[DFT-r2SCAN] Al2SrO4 in P21/c, No. 14, (1 1 0) surface: surface energy = 1.46 J/m²
[DFT-r2SCAN] Al7BiGd8O24 in P-1, No. 2, (0 2 -3) surface: surface energy = 1.13 J/m²
[DFT-r2SCAN] ZrCaN2 in R-3m, No. 166, (10-14) surface: surface energy = 1.06 J/m²
[DFT-r2SCAN] V2Sc3Si3 in P63/mcm, No. 193, (0001) surface: surface energy = 1.69 J/m²
[DFT-r2SCAN] Ti2LuNaO6 in Pmc21, No. 26, (1 1 1) surface: surface energy = 1.28 J/m²
[DFT-r2SCAN] SnLaH in Cmcm, No. 63, (1 1 1) surface: surface energy = 0.82 J/m²
[DFT-r2SCAN] La11LuGa20O48 in F222, (100) surface (remark: may be polar): surface energy = 1.39 J/m²
[r²SCAN+rVV10] Pb2Cd2As3P in C2, No. 5, (0 0 1) surface: surface energy = 0.60 J/m²